cyclo[CCHCH(O)CHCHCH](ads) + O(ads) → cyclo[CCCH(O)CHCHCH](ads) + OH(ads) on Ru(10-15) by rev-vdW-DF2 => carbon-hydrogen distance in the activated complex (bond being broken) 1.50 Å, H···O distance in the TS geometry (bond making) 1.38 Å, transition-state imaginary-mode wavenumber with immobile slab atoms, sign dropped 1640 1/cm, transition-state net Bader charge of the adsorbate -1.91 e, ΔZPE‡ (forward) -0.16 eV
reaction Mo((CH3)3CN)2(N(CH3)2)2* → Mo((CH3)3CN)2(CH3NCH2)(N(CH3)2)* + H* on Mo(110) precovered with 4.6 H per nm², 1.75 nm² cell by rev-vdW-DF2 => carbon-hydrogen distance in the activated complex (bond being broken) 1.60 Å, transition-state imaginary-mode wavenumber with immobile slab atoms, sign dropped 924 1/cm, transition-state net Bader charge of the adsorbate -1.78 e, ΔZPE‡ (forward) -0.16 eV
reaction CHCHO* + O* → CHCO* + OH* on the Rh(211) surface by rev-vdW-DF2 => carbon-hydrogen distance in the activated complex (bond being broken) 1.46 Å, H···O distance in the TS geometry (bond making) 1.16 Å, transition-state imaginary-mode wavenumber with immobile slab atoms, sign dropped 1201 1/cm, transition-state net Bader charge of the adsorbate -0.98 e, ΔZPE‡ (forward) -0.17 eV
CH2CHCCH(a) → CHCHCCH(a) + H(a) on the Cu(111) facet by rev-vdW-DF2 => carbon-hydrogen distance in the activated complex (bond being broken) 1.79 Å, transition-state imaginary-mode wavenumber with immobile slab atoms, sign dropped 1007 1/cm, transition-state net Bader charge of the adsorbate -0.89 e, ΔZPE‡ (forward) -0.19 eV
decomposition of Ni(CH2CHCH2)* to Ni(CH2CHCH)* + H* on the Al/Ni termination of NiAl(110) in the presence of preadsorbed aluminum (12.8 atoms/nm²), 0.94 nm² cell by rev-vdW-DF2 (remark: the barrier may be too high, as the path starts above the reactants' lowest state; the surface itself rearranges; the barrier may be too low, as DFT didn't follow the whole path) => carbon-hydrogen distance in the activated complex (bond being broken) 1.81 Å, transition-state imaginary-mode wavenumber with immobile slab atoms, sign dropped 756 1/cm, ΔZPE‡ (forward) -0.19 eV
CH3C(a) → CH2C(a) + H(a) on the Ir(111) facet by rev-vdW-DF2 => carbon-hydrogen distance in the activated complex (bond being broken) 1.57 Å, transition-state imaginary-mode wavenumber with immobile slab atoms, sign dropped 736 1/cm, transition-state net Bader charge of the adsorbate -0.22 e, ΔZPE‡ (forward) -0.13 eV
the reaction CH3N(C)CH3* → CH3N(C)CH2* + H* on Al/Co-terminated CoAl(110) by rev-vdW-DF2 => carbon-hydrogen distance in the activated complex (bond being broken) 1.44 Å, transition-state imaginary-mode wavenumber with immobile slab atoms, sign dropped 963 1/cm, transition-state net Bader charge of the adsorbate -0.70 e, ΔZPE‡ (forward) -0.18 eV
the reaction CH3CHCH2N(CH3)CH3* → CH3CHCHN(CH3)CH3* + H* on Al-terminated θ-CuAl2(001) by rev-vdW-DF2 => carbon-hydrogen distance in the activated complex (bond being broken) 1.72 Å, transition-state imaginary-mode wavenumber with immobile slab atoms, sign dropped 434 1/cm, transition-state net Bader charge of the adsorbate -0.82 e, ΔZPE‡ (forward) -0.19 eV
elementary step CH4* → CH3* + H* at the Hf/N-terminated (100) surface of HfN by rev-vdW-DF2 => carbon-hydrogen distance in the activated complex (bond being broken) 1.57 Å, transition-state imaginary-mode wavenumber with immobile slab atoms, sign dropped 1121 1/cm, transition-state net Bader charge of the adsorbate -0.58 e, ΔZPE‡ (forward) -0.16 eV
the reaction CH3CN* → CH2CN* + H* on Co(0001) by rev-vdW-DF2 => carbon-hydrogen distance in the activated complex (bond being broken) 1.60 Å, transition-state imaginary-mode wavenumber with immobile slab atoms, sign dropped 966 1/cm, transition-state net Bader charge of the adsorbate -0.89 e, ΔZPE‡ (forward) -0.17 eV
elementary step CH3C* → CH2C* + H* at the Al/Sc-terminated (111) surface of Al3Sc by rev-vdW-DF2 => carbon-hydrogen distance in the activated complex (bond being broken) 1.71 Å, transition-state imaginary-mode wavenumber with immobile slab atoms, sign dropped 1015 1/cm, transition-state net Bader charge of the adsorbate -1.98 e, ΔZPE‡ (forward) -0.15 eV
elementary step CH3N(CH2)CH2* → CH3N(CH)CH2* + H* at the Al/Ir-terminated (110) surface of IrAl by rev-vdW-DF2 => carbon-hydrogen distance in the activated complex (bond being broken) 1.62 Å, transition-state imaginary-mode wavenumber with immobile slab atoms, sign dropped 823 1/cm, transition-state net Bader charge of the adsorbate -1.06 e, ΔZPE‡ (forward) -0.14 eV
CH3N(CH2)CHCN(CH2)CH3* → CH3N(CH2)CCHN(CH2)CH2* + H* step on the Ni-terminated δ-Ni2Si(100) slab (axes b < a < c) by rev-vdW-DF2 (remark: the barrier may be too low, as DFT didn't follow the whole path) => carbon-hydrogen distance in the activated complex (bond being broken) 2.05 Å, transition-state imaginary-mode wavenumber with immobile slab atoms, sign dropped 96 1/cm, transition-state net Bader charge of the adsorbate -0.66 e, ΔZPE‡ (forward) -0.15 eV